Task: estimate the LAK on r²SCAN geometries result for an In atom (neighbours O at 2.03, 2.09, 2.17, 2.18 and 2.21 Å; nearest metal In at 3.12 Å; 2.29 Å from the defect) at an O vacancy (charge +1; the missing O was bonded to 3 In; nearest metals In at 2.1 Å, In at 2.3 Å, In at 2.4 Å, Ga at 3.6 Å and Zn at 3.7 Å) in a-InGaZnO4 at a low density of 5.53 g/cm³ (remark: not checked against measurements; a learned potential made the glass; the isotropic part lacks core polarization; this form is never the stable one in HSE06).
Answer: A_iso(¹¹⁵In) 109 MHz, smallest-magnitude eigenvalue of the In-115 hyperfine matrix 105 MHz, ¹¹⁵In A-tensor principal value (middle by absolute value) 107 MHz and ¹¹⁵In A-tensor principal value (largest by absolute value) 114 MHz